Calculated properties

Task: estimate the r²SCAN result for an iron-on-gallium substitution (Fe_Ga) in Al₇GaN₈ (Cm, #8) (ordered phase of the alloy).
Answer: Fe local moment for q = 0 (PAW sphere) 3.89 μB and Fe local moment for q = -1 (PAW sphere) 3.42 μB

Task: estimate the scalar-relativistic r²SCAN result for an isolated Nb⁰–Os⁰ atom pair (Os → Nb (at rest), vs. E_lab, classical scattering on the repulsive part of V(r), lowest state found) (remark: not checked against measurements).
Answer: nuclear stopping cross section at 305 eV 630 eV Å², nuclear stopping cross section at 914 eV 1300 eV Å², nuclear stopping cross section at 3048 eV 2600 eV Å² and nuclear stopping cross section at 9143 eV 4360 eV Å²

Q: What does transition-state theory on optB88-vdW//r²SCAN+rVV10 give for the reaction [C4H9O3P]H* + RuCp2 → [C4H9O3P]Ru(C5H5)* + CpH (RuCp2 = bis(cyclopentadienyl)ruthenium) at a full inhibitor layer of butylphosphonic acid (bound by BuPO3H2 → PC4H10O3* + ½ H2; 5.4 per nm²), less one molecule per cell, on bare Cu(111) slab (surface cell area 1.48 nm², p = 10 Pa) (remark: not checked against measurements; a higher saddle may lie on the way; from a constrained structure, not a true saddle; the product can fall back, so it assumes a further step that takes 1 s; the reference layer relaxed to a lower form; with estimated vibrations)?
A: The common logarithm of the net per-site reaction rate in s⁻¹ at 150 °C, competition from other reactions ignored is -32.8, the common logarithm of the net per-site reaction rate in s⁻¹ at 250 °C, competition from other reactions ignored is -27.1 and the common logarithm of the net per-site reaction rate in s⁻¹ at 350 °C, competition from other reactions ignored is -22.2.

Q: What does r²SCAN+rVV10 give for a free-standing (110)-cut slab of CaF₂-type CeO₂ (Fm-3m) containing 4 cation planes (clean surface) (remark: not checked against measurements)?
A: The mean cation–O bond length for 3-coordinate O at the surface is 2.30 angstrom and the mean Bader charge qB of μ_3-O at the surface is -1.16 e.

Task: estimate the PBE0-D3(BJ)/SMD//B3LYP-D4 with no outer waters result for the aqueous conversion of [Hf(C6H4O2)(OH)3(H2O)]⁻ (distorted octahedral, singlet, ligand bound by 2 phenolic O) to [Hf(C6H4O2)(OH)3]⁻ (trigonal bipyramidal, singlet, ligand bound by 2 phenolic O) (balanced by liquid water; ligand, in any protonation state: catecholate) (remark: not checked against measurements).
Answer: change in standard Gibbs free energy at 25 °C 6.5 kJ/mol

Task: estimate the r²SCAN result for O_i in a-In-Ga-Zn-O (In:Ga:Zn = 10:1:1) (site hosting a peroxo group at defect charge 0, one O having In neighbors at 2.29 and 2.37 Å, its partner Zn at 2.07 Å and In at 2.18 and 2.30 Å) (remark: a learned potential made the glass; not checked against measurements, and a related check on crystals missed; a single hole may be bound too weakly; one site in one model).
Answer: (0/−) CTL below the CBM 0.65 eV, (−/2−) CTL below the CBM 0.42 eV, (0/−) CTL above the VBM 0.39 eV and (−/2−) CTL above the VBM 0.61 eV

Q: What does CCSD(T)//ωB97X-D3(BJ) give for the gas-phase reaction HfCl4 + SiF(OSiH3)3 → HfCl3F + SiCl(OSiH3)3 (second reactant: a molecular model of a fluoride; surface modeled: silica) (remark: not checked against measurements)?
A: The reaction enthalpy ΔHr (298 K) is 34.0 kJ/mol.

Q: What does rev-vdW-DF2//r²SCAN+rVV10 give for the reaction [C6H6N]* + Mo(NMe2)4 → NMe2* + [C6H6N]Mo(NMe2)3 (Mo(NMe2)4 = tetrakis(dimethylamido)molybdenum) at a full inhibitor layer of aniline (bound by aniline → C6H6N* + ½ H2; 4.5 per nm²) on bare TiN(100) (1.78 nm² cell) (remark: not checked against measurements; from a constrained structure, not a true saddle; its electronic state is in doubt)?
A: The energy barrier with respect to the adsorbed state is 4.61 eV.

Q: What does HSE give for a substitutional iron atom (Fe_Ge) in Ge (net spin moment: 2 μB for charge 0, 3 μB for charge -1, metastable defect configuration for charge -1) (remark: the spin is unsure; may be a broken-symmetry spin state; depends on the cell's size; such values missed their lab check)?
A: The Franck–Condon energy EFC in final charge state 0, from the ground-state geometry of initial charge state -1 is 0.03 eV, the dimensionless Huang–Rhys coupling constant S for the defect relaxing in charge state 0 from its charge -1 geometry is 3.8, the effective vibrational energy ħΩ of the charge 0 state along the 0/-1 configuration coordinate is 7 meV, the Franck–Condon energy EFC in final charge state -1, from the ground-state geometry of initial charge state 0 is 0.04 eV, the dimensionless Huang–Rhys coupling constant S for the defect relaxing in charge state -1 from its charge 0 geometry is 4.2 and the effective vibrational energy ħΩ of the charge -1 state along the 0/-1 configuration coordinate is 10 meV.

Task: estimate the r²SCAN result for a random bcc Mo0.75Nb0.25 alloy.
Answer: ⟨q_Bader(Mo)⟩ -0.18 e and ⟨q_Bader(Nb)⟩ 0.54 e

Q: What does PBEsol ΔSCF on r²SCAN+rVV10 geometries give for a surface Hf atom (bonded to 7 O; 1.5 Å below the surface's top heavy atom; one of 4 alike) of hydroxylated monoclinic HfO2(001), with 7.6 bridging OH per nm² (remark: its lab check passed, but had no case like this; its calibration, in a metal, may not carry over; less sure for a transition metal in a compound)?
A: The EB(Hf 4f7/2) (E_vac = 0, calibrated to one experimental line) is 21.16 eV.

Q: What does r²SCAN + a Boltzmann size-effect model give for CsCl-type MgRh (single-crystalline, (110) top surface, in-plane current with I ⟂ [001], specularity parameter p = 0 at all surfaces) (remark: not checked against measurements; its bulk resistivity comes from a calculation that missed its lab check)?
A: The thin-film resistivity at 295 K and 5 nm thickness is 12.3 uOhm cm, the thin-film resistivity at 295 K and 10 nm thickness is 8.55 uOhm cm and the thin-film resistivity at 295 K and 20 nm thickness is 6.39 uOhm cm.

Task: estimate the LAK on r²SCAN geometries result for F-43m GaAs containing 3.4×10²⁰ cm⁻³ of Se_As defects (1.56% of As sites) (neutral dopants in a periodic supercell, undoped r2SCAN lattice parameters, without SOC) (remark: not checked against measurements).
Answer: VBM shift upon doping, with host-core alignment -0.033 eV, spectral weight PKm(k) of the valence band edge state 99 %, proportion of the VBM wavefunction residing on Se 0.6 %, doping-induced conduction band edge shift (aligned at the host cores) -0.081 eV, unfolded spectral weight of the conduction band minimum 88 % and Se character of the CBM 2.3 %

Q: What does r²SCAN ΔSCF on r²SCAN+rVV10 geometries give for a Cl atom (in Cl3Hf; bonded to Hf, and to In of the surface) of the adsorbed product of the step HfCl4 → HfCl3* + Cl* on bare (111) slab of bixbyite-phase In₂O₃ (coverage 0.56 × 10¹⁴ cm⁻²) (remark: not checked against measurements; the product may have lower forms)?
A: The EB(Cl 2p3/2) − EB(Cl 2p3/2, Cl bonded to Hf in HfCl₄ gas) is -2.56 eV, the Cl 2p3/2 binding-energy shift excluding final-state relaxation, relative to Cl bound to Hf in gaseous HfCl₄ is -1.20 eV and the final-state component ΔE_final of the Cl 2p3/2 shift from Cl bonded to Hf in HfCl₄ gas is -1.36 eV.

Q: What does scalar-relativistic LDA give for an isolated Ge⁰–Tc⁰ atom pair (lowest-lying state found, central collision (b = 0), energy in the centre-of-mass frame) (remark: not checked against measurements)?
A: The distance of closest approach r0 at E = 1 eV is 1.693 angstrom, the distance of closest approach r0 at E = 3 eV is 1.642 angstrom, the distance of closest approach r0 at E = 10 eV is 1.520 angstrom, the distance of closest approach r0 at E = 30 eV is 1.335 angstrom, the distance of closest approach r0 at E = 100 eV is 1.083 angstrom and the distance of closest approach r0 at E = 300 eV is 0.845 angstrom.

Task: estimate the r²SCAN-D4//ωB97X-D3(BJ) result for the gas-phase ion-pair formation e⁻ + BH3(py) → BH2(py)⁺ + H⁻ + e⁻ (py: pyridine) (remark: not checked against measurements).
Answer: 0 K thermochemical limit for the reaction 8.41 eV